Relaxed structures from a DFT study of N on O's site next to Si on Zr's site in ZrO2 (P21/c)

They can include metastable forms and reference structures, such as a clean host or a free molecule. Learned potentials proposed many of the starting structures, and made any amorphous part.

A periodic cell (NO95SiZr47, charge +3), relaxed in HSE06:
144
Lattice="-4.2653 -10.3944 -5.2491 4.2653 -10.3944 5.2491 -11.1837 5.1972 5.2491" pbc="T T T"
Zr -3.363 -10.153 -3.729
O -4.935 -9.059 -2.769
O -4.476 -11.746 -2.543
O -4.479 -6.5 -2.487
O -7.745 -9.527 -1.897
O -2.617 -9.482 -1.859
O -2.603 -14.717 -1.816
O -2.456 -4.137 -1.679
Zr -6.038 -10.613 -1.553
Zr -6.101 -5.449 -1.532
Zr -3.804 -13.222 -1.093
Zr -8.979 -8.04 -1.114
Zr -3.796 -8.002 -1.102
O -2.075 -17.336 -0.809
O -7.251 -12.067 -0.805
O -2.107 -12.094 -0.789
O -7.28 -6.919 -0.803
O -2.096 -6.874 -0.757
O -12.447 -6.848 -0.758
N -2.829 -3.136 -0.783
O -5.38 -9.132 -0.15
O -5.375 -3.825 -0.206
O -0.173 -19.476 -0.131
O -5.37 -14.346 -0.128
O -0.249 -14.312 -0.057
O -10.551 -9.125 -0.111
O -0.225 -9.13 -0.108
O -10.544 -3.915 -0.11
O -0.19 -3.947 -0.106
O -0.038 -1.264 0.001
O -4.921 -11.661 0.096
O -10.085 -6.467 0.124
O -4.974 -6.432 0.113
O -2.89 -3.688 0.524
O -8.193 -8.737 0.744
O -3.057 -13.885 0.796
O -3.056 -8.684 0.772
O -13.329 -3.474 0.806
O -8.199 -3.524 0.775
Zr -1.334 -17.961 1.094
Zr -6.492 -12.763 1.085
Zr -1.385 -12.762 1.081
Zr -11.651 -7.572 1.117
Zr -6.531 -7.593 1.089
Zr -1.343 -7.595 1.106
Zr -1.288 -2.46 1.144
Zr -11.638 -2.352 1.128
Zr -6.554 -2.389 1.126
Zr -4.274 -15.377 1.525
Zr -9.406 -10.174 1.535
Zr -4.277 -10.163 1.495
Zr -9.422 -4.988 1.528
Zr -4.286 -5.047 1.532
Zr 0.942 -4.998 1.54
Zr -4.233 0.19 1.511
Zr 0.893 -15.35 1.567
Zr 0.92 -10.195 1.554
O -2.558 -0.996 1.717
O -2.525 -16.46 1.822
O -2.54 -11.238 1.809
O -12.877 -6.09 1.838
O -7.705 -0.897 1.845
O -7.72 -11.326 1.862
O -7.724 -6.133 1.858
O -2.579 -6.131 1.859
O -5.828 -14.248 2.502
O -10.98 -9.065 2.534
O -0.638 -9.098 2.519
O -5.837 -9.044 2.491
O -10.975 -3.864 2.517
O -5.819 -3.886 2.462
O -0.652 -3.876 2.503
O -5.817 1.321 2.507
O -5.369 -16.924 2.75
O -0.619 -14.176 2.666
O -10.506 -11.738 2.746
O -5.36 -11.711 2.734
O -5.358 -6.507 2.733
O -5.365 -1.338 2.703
O -10.54 -6.528 2.772
O -0.23 -6.549 2.754
O -10.493 -1.348 2.756
O -0.323 -11.85 2.868
O -3.415 -4.192 3.255
O -3.499 -14.686 3.403
O -8.629 -14.649 3.382
O -8.625 -9.452 3.397
O -3.513 -9.453 3.384
O -8.629 -4.287 3.397
O -8.627 0.912 3.414
O 1.647 -9.612 3.504
Zr -6.937 -15.801 3.736
Zr -12.068 -10.609 3.74
Zr -6.928 -10.591 3.717
Zr -1.869 -10.555 3.714
Zr -12.093 -5.404 3.732
Zr -6.954 -5.418 3.729
Zr -1.785 -5.433 3.719
Zr -6.93 -0.215 3.725
Zr -11.984 -0.258 3.781
Zr -4.718 -13.208 4.141
Si -0.276 -13.076 4.054
Zr -4.674 -2.81 4.115
Zr -9.822 2.378 4.132
Zr -9.784 -13.163 4.166
Zr -9.848 -8.015 4.182
Zr -4.712 -7.988 4.156
Zr 0.466 -8.026 4.176
Zr -9.835 -2.848 4.161
O -2.992 -12.09 4.458
O -8.143 -12.028 4.526
O -3.015 -6.851 4.488
O -8.183 -6.845 4.535
O -8.142 -1.703 4.477
O -1.107 -9.193 5.15
O -6.266 -9.111 5.128
O -6.239 -3.925 5.105
O -0.609 -11.83 5.264
O -10.942 -11.605 5.398
O -5.799 -11.649 5.374
O -10.973 -6.455 5.433
O -5.816 -6.461 5.357
O -0.65 -6.499 5.372
O -10.927 -1.287 5.389
O -5.794 -1.261 5.351
O -9.073 -8.726 6.05
O -3.919 -8.705 6.017
O -3.884 -3.539 5.958
O -9.1 1.728 6.05
O 1.22 -8.69 6.053
O -9.05 -3.568 6.066
Zr -7.357 -2.364 6.32
Zr -7.375 -7.589 6.367
Zr -2.224 -7.582 6.361
Zr -5.084 -4.986 6.738
Zr -5.129 -10.161 6.762
O -3.426 -6.112 7.105
O -8.557 -0.904 7.089
O -8.604 -11.24 7.181
O -8.639 -6.217 7.254
O -6.701 -3.877 7.735
O -6.682 -9.064 7.761
O -6.21 -6.516 7.962
Zr -7.696 -5.264 8.869

A periodic cell (NO95SiZr47, charge +2, net moment 1 μB), relaxed in HSE06:
144
Lattice="-4.2653 -10.3944 -5.2491 4.2653 -10.3944 5.2491 -11.1837 5.1972 5.2491" pbc="T T T"
Zr -3.347 -10.133 -3.723
O -4.931 -9.078 -2.753
O -4.425 -11.718 -2.497
O -4.492 -6.567 -2.522
O -2.592 -9.463 -1.856
O -2.776 -4.225 -1.882
O -2.608 -14.712 -1.838
O -7.756 -9.499 -1.807
Zr -6.095 -5.477 -1.565
Zr -6.048 -10.593 -1.509
Zr -3.795 -13.224 -1.076
Zr -8.985 -8.024 -1.094
Zr -3.814 -8.013 -1.103
O -2.094 -17.32 -0.809
O -7.232 -12.092 -0.788
O -2.096 -12.092 -0.779
O -12.447 -6.872 -0.773
O -7.284 -6.91 -0.776
O -2.134 -6.855 -0.764
O -5.141 -3.872 -0.361
O -0.222 -14.325 -0.153
N -2.934 -2.543 -0.21
O -0.177 -19.478 -0.131
O -5.382 -14.329 -0.117
O -10.555 -9.125 -0.115
O -5.363 -9.124 -0.115
O -0.224 -9.115 -0.123
O -10.54 -3.927 -0.112
O -0.282 -3.908 -0.114
O -4.897 -11.657 0.132
O -10.096 -6.466 0.129
O -4.97 -6.452 0.111
O -8.16 -3.561 0.742
O -3.046 -13.907 0.78
O -8.203 -8.713 0.78
O -3.032 -8.696 0.792
O -13.324 -3.477 0.791
O -2.99 -3.395 0.833
Zr -1.344 -17.985 1.085
Zr -6.48 -12.765 1.102
Zr -1.36 -12.798 1.09
Zr -11.66 -7.572 1.107
Zr -6.511 -7.603 1.101
Zr -1.33 -7.601 1.098
Zr -11.621 -2.365 1.121
Zr -6.512 -2.33 1.103
Zr -1.235 -2.352 1.225
Zr 0.911 -15.409 1.439
Zr -4.275 -15.382 1.522
Zr -9.4 -10.174 1.526
Zr -4.21 -10.188 1.548
Zr 0.952 -10.201 1.544
Zr -9.396 -4.977 1.524
Zr -4.279 -5.047 1.509
Zr 0.901 -4.992 1.523
Zr -4.251 0.233 1.547
O -2.563 -16.514 1.825
O -12.87 -6.089 1.84
O -2.541 -6.066 1.807
O -2.512 -0.884 1.844
O -7.7 -11.307 1.855
O -2.457 -11.284 1.863
O -7.721 -6.143 1.87
O -7.74 -0.933 1.882
O -0.702 -14.36 2.426
O -5.801 -3.884 2.399
O -5.827 -14.26 2.509
O -0.607 -9.156 2.507
O -10.973 -9.065 2.494
O -5.792 -9.062 2.507
O -10.958 -3.856 2.509
O -0.656 -3.868 2.533
O -5.831 1.327 2.512
O -5.372 -16.929 2.747
O -10.515 -11.744 2.729
O -5.352 -11.726 2.748
O -0.24 -6.571 2.737
O -5.345 -6.52 2.719
O -10.541 -6.524 2.769
O -10.548 -1.317 2.775
O -5.382 -1.34 2.795
O -0.198 -12.092 2.961
O -3.474 -4.278 3.347
O -8.642 -14.679 3.392
O -3.481 -14.698 3.388
O -8.617 -9.461 3.392
O -3.463 -9.516 3.436
O -8.617 -4.261 3.388
O -8.656 0.909 3.418
O 1.669 -9.607 3.495
Zr -6.943 -15.81 3.73
Si 0.199 -13.566 3.742
Zr -12.088 -10.62 3.706
Zr -6.915 -10.602 3.718
Zr -12.087 -5.41 3.738
Zr -6.939 -5.413 3.71
Zr -1.789 -5.421 3.725
Zr -12.125 -0.198 3.738
Zr -6.938 -0.222 3.741
Zr -1.765 -10.654 3.795
Zr -9.788 -13.173 4.149
Zr -4.699 -13.232 4.15
Zr -9.836 -8.016 4.145
Zr -9.853 -2.818 4.145
Zr -4.667 -2.814 4.126
Zr -9.852 2.372 4.132
Zr -4.675 -8.026 4.152
Zr 0.459 -8.029 4.159
O -3.021 -12.104 4.466
O -8.137 -12.045 4.497
O -3 -6.878 4.459
O -8.181 -6.821 4.527
O -8.162 -1.69 4.494
O -6.26 -9.123 5.132
O -1.116 -9.062 5.115
O -6.242 -3.922 5.09
O -10.957 -11.659 5.34
O -5.806 -6.464 5.342
O -11.159 3.968 5.264
O -5.799 -11.659 5.387
O -10.964 -6.458 5.444
O -0.649 -6.458 5.359
O -10.972 -1.255 5.366
O -5.81 -1.259 5.374
O -0.833 -11.504 5.502
O -9.056 -8.733 5.996
O -3.928 -8.701 6.04
O 1.22 -8.693 6.043
O -3.91 -3.502 6.009
O -9.138 1.73 6.043
O -9.054 -3.568 6.053
Zr -7.369 -7.587 6.339
Zr -2.212 -7.587 6.342
Zr -7.362 -2.362 6.32
Zr -5.081 -4.993 6.729
Zr -5.144 -10.17 6.783
O -8.592 -11.279 7.124
O -3.415 -6.093 7.08
O -8.587 -0.908 7.072
O -8.626 -6.232 7.261
O -6.706 -3.884 7.731
O -6.734 -9.059 7.764
O -6.205 -6.524 7.954
Zr -7.687 -5.273 8.878

A periodic cell (NO95SiZr47, charge -1), relaxed in HSE06:
144
Lattice="-4.2653 -10.3944 -5.2491 4.2653 -10.3944 5.2491 -11.1837 5.1972 5.2491" pbc="T T T"
Zr -3.353 -10.165 -3.731
O -4.929 -9.063 -2.763
O -4.491 -11.738 -2.509
O -4.487 -6.524 -2.499
O -2.546 -4.244 -1.872
O -2.602 -14.682 -1.838
O -7.75 -9.505 -1.838
O -2.595 -9.487 -1.848
Zr -6.042 -10.613 -1.533
Zr -6.065 -5.396 -1.524
Zr -3.81 -13.216 -1.102
Zr -8.942 -8.016 -1.092
Zr -3.775 -7.994 -1.11
O -2.121 -17.283 -0.777
O -7.277 -12.086 -0.792
O -2.12 -12.088 -0.762
O -7.249 -6.901 -0.795
O -2.099 -6.864 -0.769
O -12.439 -6.807 -0.706
O -5.355 -9.119 -0.157
O -0.233 -3.902 -0.15
O -0.236 -19.521 -0.123
O -5.379 -14.33 -0.127
O -0.222 -14.325 -0.105
O -10.487 -9.148 -0.09
O -0.222 -9.132 -0.124
O -10.52 -3.973 -0.121
O -5.421 -3.887 -0.101
O -4.933 -11.658 0.099
O -10.062 -6.497 0.129
O -4.925 -6.433 0.12
O -3.049 -13.894 0.792
O -8.168 -8.71 0.781
O -3.029 -8.696 0.771
O -13.324 -3.531 0.771
O -8.225 -3.453 0.82
O -3.05 -3.518 0.778
Zr -1.34 -17.965 1.101
Zr -6.497 -12.769 1.09
Zr -1.339 -12.775 1.104
Zr -11.644 -7.58 1.116
Zr -6.478 -7.58 1.089
Zr -1.341 -7.559 1.088
Zr -1.347 -2.383 1.099
Zr -11.6 -2.35 1.092
Zr -6.566 -2.341 1.089
Zr -4.252 -15.354 1.546
Zr 0.917 -15.371 1.535
Zr -4.239 -10.176 1.498
Zr 0.93 -10.203 1.531
Zr -9.406 -4.997 1.522
Zr -4.271 -4.966 1.53
Zr 0.897 -4.977 1.526
Zr -4.244 0.231 1.513
Zr -9.384 -10.176 1.555
O -2.556 -16.488 1.846
O -7.686 -6.101 1.831
O -7.705 -11.323 1.854
O -2.542 -11.303 1.851
O -12.879 -6.155 1.885
O -2.573 -6.117 1.87
O -2.57 -0.921 1.85
O -7.945 -0.691 1.9
O -5.784 -9.074 2.427
O -0.668 -14.263 2.523
O -5.836 -14.243 2.501
O -10.987 -9.077 2.512
O -0.662 -9.064 2.5
O -10.977 -3.97 2.479
O -0.676 -3.873 2.495
O -5.827 -3.846 2.498
O -5.778 1.341 2.497
O -10.532 -11.734 2.748
O -5.342 -11.718 2.696
O -10.509 -6.56 2.746
O -5.471 -1.33 2.723
O -5.373 -16.92 2.754
O -0.215 -11.735 2.757
O -5.372 -6.54 2.752
O -0.23 -6.529 2.762
O -10.639 -1.539 2.814
O -8.627 -14.666 3.385
O -3.503 -14.688 3.428
O -8.653 -9.493 3.395
O -3.48 -9.484 3.4
O 1.66 -9.493 3.413
O -8.626 -4.296 3.402
O -3.495 -4.298 3.41
O -8.323 1.175 3.429
Zr -11.987 -0.219 3.65
Zr -6.944 -15.811 3.739
Zr -12.081 -10.612 3.732
Zr -1.784 -10.6 3.718
Zr -12.076 -5.425 3.721
Zr -6.949 -5.436 3.738
Zr -1.806 -5.438 3.737
Zr -6.913 -10.62 3.75
Zr -6.872 -0.234 3.802
Zr -4.734 -8.046 4.125
Zr 0.453 -8.015 4.142
Zr -9.853 -2.852 4.144
Zr -9.837 -13.211 4.163
Zr -4.748 -13.157 4.161
Zr 0.463 -13.222 4.152
Zr -9.82 -8.022 4.165
Zr -4.702 -2.836 4.15
Zr -9.86 2.417 4.165
O -3.01 -12.064 4.493
O 2.135 -12.07 4.493
O -8.227 -12.032 4.488
O -8.158 -6.869 4.476
O -3.007 -6.907 4.517
O -8.149 -1.658 4.482
O -6.373 -8.989 4.904
O -1.124 -9.114 5.125
O -6.27 -3.932 5.126
O -5.886 -11.742 5.245
O -10.978 -11.657 5.378
O -0.684 -11.641 5.384
O -10.963 -6.467 5.375
O -5.792 -6.457 5.383
O -0.666 -6.462 5.392
O -5.787 -1.287 5.387
O -10.941 -1.247 5.393
O -10.968 3.935 5.373
O -9.046 -8.721 6.028
O 1.216 -8.7 6.031
O -3.925 -3.528 6.009
O -9.054 1.647 6.008
O -4.001 -8.73 6.091
O -9.066 -3.517 6.05
Zr -7.277 -7.691 6.347
Zr -2.213 -7.559 6.369
Zr -7.387 -2.384 6.364
Zr -5.145 -4.979 6.775
O -8.609 -11.315 7.093
O -8.576 -6.143 7.103
O -3.452 -6.13 7.119
O -8.599 -0.92 7.112
Si -4.68 -9.733 7.215
N -6.298 -9.228 7.651
O -6.708 -3.873 7.747
O -6.265 -6.538 8.011
Zr -7.831 -5.426 8.961

A periodic cell (NO95SiZr47, charge +3), relaxed in DD-r2SCAN (20.6% exact exchange):
144
Lattice="-4.2734 -10.3983 -5.2344 4.2734 -10.3983 5.2344 -11.1317 5.1992 5.2344" pbc="T T T"
Zr -3.368 -10.167 -3.719
O -4.938 -9.064 -2.755
O -4.465 -11.755 -2.539
O -4.467 -6.507 -2.484
O -7.744 -9.554 -1.877
O -2.62 -14.753 -1.787
O -2.633 -9.513 -1.831
O -2.47 -4.16 -1.665
Zr -6.025 -10.615 -1.547
Zr -6.086 -5.448 -1.527
Zr -3.796 -13.227 -1.09
Zr -8.957 -8.043 -1.112
Zr -3.789 -8.004 -1.098
O -2.052 -17.374 -0.829
O -7.218 -12.093 -0.817
O -2.084 -12.129 -0.808
O -12.395 -6.88 -0.774
O -7.241 -6.949 -0.824
O -2.078 -6.898 -0.772
N -2.826 -3.133 -0.789
O -5.356 -3.827 -0.204
O -0.182 -19.494 -0.123
O -5.361 -14.357 -0.122
O -0.255 -14.326 -0.051
O -10.528 -9.136 -0.105
O -5.37 -9.141 -0.143
O -0.232 -9.141 -0.1
O -0.198 -3.956 -0.102
O -10.521 -3.924 -0.103
O -0.021 -1.274 0.001
O -4.897 -11.667 0.091
O -10.046 -6.474 0.118
O -4.95 -6.435 0.107
O -2.89 -3.67 0.529
O -3.065 -13.867 0.817
O -8.179 -8.725 0.757
O -3.061 -8.666 0.792
O -13.305 -3.459 0.824
O -8.188 -3.507 0.791
Zr -1.324 -17.977 1.092
Zr -6.465 -12.778 1.082
Zr -1.375 -12.777 1.079
Zr -11.61 -7.585 1.115
Zr -6.503 -7.605 1.085
Zr -1.332 -7.605 1.104
Zr -1.274 -2.468 1.143
Zr -11.598 -2.364 1.125
Zr -6.528 -2.398 1.123
Zr -4.255 -15.392 1.52
Zr -9.373 -10.187 1.53
Zr -4.258 -10.177 1.491
Zr -4.263 -5.051 1.521
Zr -9.389 -5 1.523
Zr 0.945 -5.01 1.536
Zr -4.215 0.179 1.504
Zr 0.898 -15.363 1.562
Zr 0.916 -10.213 1.555
O -2.529 -0.982 1.697
O -2.488 -16.441 1.794
O -7.675 -11.317 1.841
O -2.503 -11.221 1.783
O -12.813 -6.073 1.814
O -7.677 -6.119 1.832
O -2.546 -6.113 1.834
O -7.655 -0.877 1.818
O -5.807 -14.257 2.501
O -10.945 -9.072 2.533
O -0.633 -9.101 2.52
O -5.815 -9.05 2.489
O -10.94 -3.868 2.517
O -5.797 -3.89 2.458
O -0.644 -3.88 2.503
O -5.797 1.319 2.505
O -5.333 -16.937 2.736
O -0.613 -14.178 2.662
O -10.457 -11.75 2.734
O -5.326 -11.722 2.721
O -0.208 -6.556 2.74
O -5.323 -6.515 2.721
O -10.443 -1.355 2.742
O -5.332 -1.344 2.69
O -10.49 -6.537 2.758
O -0.301 -11.859 2.854
O -3.401 -4.209 3.257
O -8.606 -14.68 3.393
O -3.491 -14.72 3.414
O -8.599 -9.479 3.401
O -3.507 -9.488 3.398
O -8.605 -4.314 3.405
O -8.608 0.882 3.427
O 1.635 -9.648 3.522
Zr -6.9 -15.807 3.726
Zr -12.017 -10.614 3.731
Zr -6.892 -10.596 3.707
Zr -1.845 -10.558 3.704
Zr -12.042 -5.405 3.722
Zr -6.915 -5.419 3.717
Zr -1.762 -5.433 3.708
Zr -6.895 -0.214 3.716
Zr -11.931 -0.258 3.767
Si -0.26 -13.08 4.039
Zr -4.689 -13.212 4.129
Zr -4.682 -7.991 4.143
Zr -4.646 -2.81 4.106
Zr -9.78 2.38 4.122
Zr -9.745 -13.169 4.155
Zr -9.804 -8.018 4.169
Zr 0.483 -8.028 4.164
Zr -9.791 -2.851 4.151
O -2.946 -12.125 4.422
O -8.084 -1.733 4.445
O -8.087 -12.059 4.496
O -8.127 -6.87 4.504
O -2.972 -6.879 4.456
O -1.091 -9.202 5.141
O -6.233 -9.122 5.118
O -6.208 -3.933 5.096
O -0.58 -11.837 5.244
O -5.771 -6.466 5.339
O -5.749 -1.265 5.331
O -5.753 -11.656 5.353
O -10.882 -11.615 5.377
O -10.912 -6.462 5.412
O -0.618 -6.503 5.351
O -10.866 -1.291 5.369
O -9.033 -8.719 6.044
O -3.901 -8.688 6.021
O -3.864 -3.526 5.959
O 1.223 -8.672 6.057
O -9.015 -3.558 6.071
O -9.072 1.752 6.058
Zr -7.326 -7.602 6.348
Zr -2.191 -7.595 6.344
Zr -7.31 -2.376 6.305
Zr -5.089 -10.175 6.743
Zr -5.045 -4.997 6.722
O -8.487 -0.885 7.049
O -8.539 -11.236 7.147
O -3.372 -6.098 7.068
O -8.578 -6.211 7.221
O -6.64 -9.07 7.745
O -6.661 -3.882 7.721
O -6.158 -6.525 7.939
Zr -7.647 -5.273 8.853

A periodic cell (NO95SiZr47, charge +2, net moment 1 μB), relaxed in DD-r2SCAN (20.6% exact exchange):
144
Lattice="-4.2734 -10.3983 -5.2344 4.2734 -10.3983 5.2344 -11.1317 5.1992 5.2344" pbc="T T T"
Zr -3.355 -10.145 -3.714
O -4.936 -9.078 -2.74
O -4.415 -11.725 -2.496
O -4.48 -6.568 -2.523
O -2.787 -4.234 -1.862
O -2.627 -14.745 -1.811
O -7.76 -9.53 -1.781
O -2.609 -9.491 -1.831
Zr -6.084 -5.474 -1.562
Zr -6.036 -10.594 -1.505
Zr -3.79 -13.225 -1.074
Zr -8.966 -8.025 -1.092
Zr -3.809 -8.012 -1.101
O -2.072 -17.356 -0.831
O -7.197 -12.124 -0.809
O -2.076 -12.122 -0.799
O -12.397 -6.902 -0.792
O -7.246 -6.941 -0.8
O -2.118 -6.878 -0.782
O -5.137 -3.861 -0.356
N -2.931 -2.531 -0.219
O -0.188 -19.493 -0.125
O -5.375 -14.339 -0.111
O -0.232 -14.335 -0.146
O -10.534 -9.134 -0.11
O -5.354 -9.13 -0.11
O -0.233 -9.123 -0.116
O -10.519 -3.933 -0.106
O -0.294 -3.913 -0.109
O -4.876 -11.66 0.125
O -10.059 -6.469 0.121
O -4.948 -6.447 0.102
O -3.055 -13.887 0.799
O -8.194 -8.693 0.796
O -3.04 -8.674 0.811
O -13.303 -3.457 0.807
O -8.147 -3.543 0.755
O -3 -3.367 0.844
Zr -1.335 -17.998 1.082
Zr -6.457 -12.777 1.097
Zr -1.351 -12.81 1.084
Zr -11.622 -7.583 1.103
Zr -6.485 -7.612 1.096
Zr -1.321 -7.609 1.095
Zr -11.585 -2.373 1.117
Zr -6.479 -2.341 1.089
Zr -1.226 -2.36 1.222
Zr 0.91 -15.42 1.436
Zr -4.259 -15.395 1.516
Zr -9.37 -10.185 1.518
Zr -4.192 -10.198 1.542
Zr 0.946 -10.216 1.544
Zr -9.366 -4.985 1.518
Zr -4.255 -5.047 1.498
Zr 0.901 -5.002 1.518
Zr -4.234 0.226 1.541
O -2.529 -16.494 1.796
O -7.655 -11.29 1.826
O -2.423 -11.265 1.835
O -12.808 -6.069 1.813
O -7.675 -6.125 1.841
O -2.507 -6.042 1.779
O -2.481 -0.862 1.819
O -7.694 -0.918 1.855
O -0.697 -14.362 2.428
O -5.78 -3.887 2.395
O -5.809 -14.265 2.507
O -0.605 -9.154 2.506
O -10.942 -9.069 2.492
O -5.773 -9.065 2.503
O -10.927 -3.858 2.508
O -0.652 -3.868 2.532
O -5.813 1.326 2.509
O -5.339 -16.94 2.732
O -10.468 -11.754 2.713
O -5.32 -11.734 2.733
O -0.222 -6.575 2.723
O -5.31 -6.527 2.704
O -10.493 -6.531 2.753
O -10.503 -1.321 2.76
O -5.347 -1.345 2.775
O -0.176 -12.099 2.941
O -8.623 -14.711 3.402
O -3.476 -14.729 3.398
O -8.597 -9.489 3.398
O -3.457 -9.544 3.444
O -8.596 -4.285 3.394
O -3.465 -4.3 3.352
O -8.635 0.882 3.428
O 1.653 -9.642 3.512
Zr -6.908 -15.813 3.719
Si 0.208 -13.567 3.73
Zr -12.038 -10.622 3.693
Zr -6.882 -10.603 3.706
Zr -12.037 -5.409 3.726
Zr -6.901 -5.412 3.695
Zr -1.768 -5.419 3.714
Zr -12.077 -0.193 3.725
Zr -6.904 -0.222 3.727
Zr -1.743 -10.652 3.78
Zr -9.75 -13.178 4.135
Zr -4.672 -13.232 4.137
Zr -9.795 -8.016 4.131
Zr -4.648 -8.026 4.137
Zr 0.471 -8.027 4.147
Zr -9.812 -2.817 4.134
Zr -4.641 -2.811 4.113
Zr -9.809 2.375 4.119
O -2.977 -12.133 4.428
O -2.958 -6.904 4.425
O -8.081 -12.077 4.463
O -8.125 -6.846 4.493
O -8.108 -1.716 4.464
O -6.23 -9.132 5.12
O -1.101 -9.069 5.106
O -6.214 -3.928 5.079
O -11.095 3.964 5.248
O -10.899 -11.664 5.317
O -5.762 -6.467 5.322
O -0.619 -6.461 5.337
O -10.914 -1.255 5.345
O -5.766 -1.262 5.349
O -5.756 -11.666 5.365
O -10.904 -6.462 5.42
O -0.798 -11.509 5.473
O -9.023 -8.721 5.993
O -3.911 -8.684 6.041
O 1.22 -8.669 6.049
O -3.896 -3.482 6.011
O -9.11 1.755 6.047
O -9.023 -3.557 6.058
Zr -7.323 -7.598 6.319
Zr -2.183 -7.597 6.324
Zr -7.317 -2.373 6.302
Zr -5.046 -5.002 6.71
Zr -5.103 -10.183 6.763
O -3.362 -6.073 7.039
O -8.52 -0.887 7.03
O -8.528 -11.265 7.086
O -8.567 -6.225 7.226
O -6.692 -9.063 7.746
O -6.668 -3.887 7.716
O -6.155 -6.531 7.929
Zr -7.642 -5.281 8.861

A periodic cell (NO95SiZr47, charge -1), relaxed in DD-r2SCAN (20.6% exact exchange):
144
Lattice="-4.2734 -10.3983 -5.2344 4.2734 -10.3983 5.2344 -11.1317 5.1992 5.2344" pbc="T T T"
Zr -3.358 -10.17 -3.72
O -4.931 -9.061 -2.75
O -4.479 -11.741 -2.508
O -4.476 -6.524 -2.499
O -2.557 -4.261 -1.852
O -2.615 -14.706 -1.815
O -7.753 -9.531 -1.813
O -2.608 -9.507 -1.824
Zr -6.028 -10.609 -1.529
Zr -6.052 -5.39 -1.519
Zr -3.803 -13.213 -1.1
Zr -8.92 -8.011 -1.091
Zr -3.768 -7.987 -1.108
O -2.1 -17.308 -0.794
O -7.24 -12.111 -0.811
O -2.099 -12.112 -0.779
O -7.212 -6.924 -0.815
O -2.08 -6.881 -0.785
O -12.391 -6.825 -0.721
O -5.346 -9.121 -0.152
O -0.242 -19.526 -0.118
O -5.369 -14.335 -0.122
O -0.228 -14.329 -0.1
O -10.464 -9.148 -0.086
O -0.227 -9.133 -0.12
O -10.496 -3.969 -0.118
O -5.412 -3.889 -0.096
O -0.236 -3.902 -0.146
O -4.91 -11.657 0.092
O -10.024 -6.491 0.121
O -4.902 -6.431 0.112
O -3.052 -13.873 0.808
O -8.157 -8.687 0.797
O -3.031 -8.675 0.784
O -13.295 -3.511 0.784
O -3.052 -3.496 0.794
O -8.213 -3.432 0.833
Zr -1.33 -17.973 1.098
Zr -6.471 -12.776 1.085
Zr -1.328 -12.782 1.1
Zr -11.602 -7.584 1.112
Zr -6.452 -7.585 1.084
Zr -1.329 -7.563 1.082
Zr -11.556 -2.352 1.089
Zr -1.336 -2.386 1.095
Zr -6.545 -2.341 1.089
Zr -4.235 -15.363 1.539
Zr 0.921 -15.378 1.53
Zr -4.221 -10.181 1.49
Zr 0.933 -10.208 1.524
Zr -9.372 -4.999 1.516
Zr -4.254 -4.97 1.525
Zr 0.901 -4.982 1.521
Zr -4.226 0.228 1.507
Zr -9.35 -10.181 1.55
O -2.524 -16.468 1.82
O -7.657 -11.302 1.827
O -2.509 -11.283 1.825
O -7.638 -6.076 1.805
O -2.544 -6.097 1.848
O -2.536 -0.895 1.825
O -12.82 -6.136 1.863
O -7.907 -0.681 1.88
O -5.763 -9.074 2.424
O -0.662 -14.263 2.521
O -5.815 -14.245 2.497
O -10.95 -9.074 2.511
O -0.655 -9.062 2.496
O -10.941 -3.964 2.476
O -0.67 -3.87 2.492
O -5.807 -3.84 2.496
O -5.76 1.345 2.494
O -5.338 -16.926 2.738
O -10.482 -11.737 2.734
O -5.307 -11.723 2.683
O -0.195 -11.738 2.743
O -10.458 -6.56 2.731
O -5.338 -6.542 2.737
O -0.21 -6.53 2.747
O -5.433 -1.326 2.709
O -10.584 -1.535 2.797
O -8.603 -14.689 3.391
O -3.495 -14.712 3.436
O -8.626 -9.514 3.403
O -3.467 -9.502 3.402
O 1.653 -9.515 3.422
O -8.6 -4.313 3.408
O -3.488 -4.318 3.417
O -8.299 1.159 3.425
Zr -11.932 -0.21 3.634
Zr -6.906 -15.808 3.727
Zr -12.029 -10.608 3.721
Zr -6.873 -10.615 3.739
Zr -1.761 -10.596 3.705
Zr -12.025 -5.419 3.711
Zr -6.91 -5.429 3.726
Zr -1.783 -5.432 3.725
Zr -6.831 -0.226 3.79
Zr -4.716 -13.154 4.147
Zr 0.476 -13.218 4.141
Zr -4.701 -8.043 4.112
Zr 0.469 -8.01 4.129
Zr -9.808 -2.844 4.13
Zr -4.672 -2.829 4.137
Zr -9.793 -13.208 4.151
Zr -9.775 -8.017 4.152
Zr -9.815 2.425 4.152
O -8.103 -6.884 4.445
O -8.165 -12.057 4.454
O -2.968 -12.084 4.462
O 2.162 -12.092 4.463
O -2.967 -6.923 4.489
O -8.093 -1.672 4.453
O -6.338 -8.99 4.896
O -1.105 -9.117 5.115
O -6.238 -3.931 5.116
O -5.837 -11.733 5.232
O -10.916 -11.657 5.357
O -0.653 -11.642 5.363
O -10.902 -6.464 5.354
O -5.747 -6.455 5.361
O -0.635 -6.46 5.369
O -5.739 -1.281 5.365
O -10.879 -1.241 5.369
O -10.908 3.943 5.352
O -9.009 -8.702 6.026
O 1.221 -8.676 6.034
O -3.903 -3.508 6.008
O -9.016 1.668 6.006
O -3.972 -8.724 6.084
O -9.03 -3.494 6.051
Zr -7.232 -7.693 6.329
Zr -2.179 -7.565 6.348
Zr -7.338 -2.385 6.346
Zr -5.105 -4.983 6.755
O -8.543 -11.301 7.055
O -8.508 -6.122 7.066
O -3.402 -6.116 7.083
O -8.53 -0.896 7.075
Si -4.64 -9.739 7.193
N -6.253 -9.23 7.629
O -6.665 -3.869 7.731
O -6.208 -6.538 7.983
Zr -7.771 -5.419 8.938
